Computed values

With r2SCAN meta-GGA, we obtain for monoclinic Ba$_2$Pt$_2$InSn$_3$ (#8) an optical reflectivity R at 450 nm of 43 %, an optical reflectivity R at 550 nm of 44 %, an optical reflectivity R at 633 nm of 46 % and an optical reflectivity R at 650 nm of 46 %. Calculations on orthorhombic NbW$_2$Mo$_3$ (#74) with r2SCAN meta-GGA yield an optical reflectivity R at 450 nm of 59 %, an optical reflectivity R at 550 nm of 58 %, an optical reflectivity R at 633 nm of 60 % and an optical reflectivity R at 650 nm of 60 %. With r2SCAN meta-GGA, we obtain for orthorhombic Rh (rhodium metal) (#63) an optical reflectivity R at 450 nm of 76 %, an optical reflectivity R at 550 nm of 77 %, an optical reflectivity R at 633 nm of 78 % and an optical reflectivity R at 650 nm of 79 %. Calculations on hexagonal TiRhP (#189) with r2SCAN meta-GGA yield an optical reflectivity R at 450 nm of 47 %, an optical reflectivity R at 550 nm of 49 %, an optical reflectivity R at 633 nm of 49 % and an optical reflectivity R at 650 nm of 51 %. With r2SCAN meta-GGA, we obtain for tetragonal MnCo$_2$InC (#123) an optical reflectivity R at 450 nm of 40 %, an optical reflectivity R at 550 nm of 46 %, an optical reflectivity R at 633 nm of 47 % and an optical reflectivity R at 650 nm of 48 %. With r2SCAN meta-GGA, we obtain for monoclinic MgZr$_2$Au$_6$ (#12) an optical reflectivity R at 450 nm of 49 %, an optical reflectivity R at 550 nm of 51 %, an optical reflectivity R at 633 nm of 49 % and an optical reflectivity R at 650 nm of 49 %. Calculations on orthorhombic Ta$_2$NbP (#63) with r2SCAN meta-GGA yield an optical reflectivity R at 450 nm of 52 %, an optical reflectivity R at 550 nm of 53 %, an optical reflectivity R at 633 nm of 56 % and an optical reflectivity R at 650 nm of 56 %. Calculations on YRh3P2 (C2/m) with r2SCAN meta-GGA yield an optical reflectivity R at 450 nm of 48 %, an optical reflectivity R at 550 nm of 51 %, an optical reflectivity R at 633 nm of 53 % and an optical reflectivity R at 650 nm of 53 %. Calculations on Ba2LaYS4 (P2/m) with r2SCAN+rVV10 yield an optical reflectivity R at 450 nm of 6 %, an optical reflectivity R at 550 nm of 6 %, an optical reflectivity R at 633 nm of 12 % and an optical reflectivity R at 650 nm of 17 %. Calculations on monoclinic Pt$_3$InGa$_2$ (#11) with r2SCAN meta-GGA yield an optical reflectivity R at 450 nm of 49 %, an optical reflectivity R at 550 nm of 53 %, an optical reflectivity R at 633 nm of 54 % and an optical reflectivity R at 650 nm of 55 %. Calculations on RuPtGaAl (F-43m) with r2SCAN meta-GGA yield an optical reflectivity R at 450 nm of 46 %, an optical reflectivity R at 550 nm of 43 %, an optical reflectivity R at 633 nm of 47 % and an optical reflectivity R at 650 nm of 47 %. With r2SCAN meta-GGA, we obtain for monoclinic CaZn$_3$Ge$_2$ (#12) an optical reflectivity R at 450 nm of 59 %, an optical reflectivity R at 550 nm of 56 %, an optical reflectivity R at 633 nm of 56 % and an optical reflectivity R at 650 nm of 55 %.